Simulation summary

crystal	space group	functional	permittivity at 633 nm (ε1)	permittivity at 633 nm (ε2)
NiIr2Zn8	No. 71	r2SCAN	-3.9	20
Ba4Ag3Au	Pmm2	r2SCAN	-4.1	8.0
EuBN2	No. 167	r2SCAN	2.3	2.4
YMg3Pd12	No. 123	r2SCAN	-0.83	17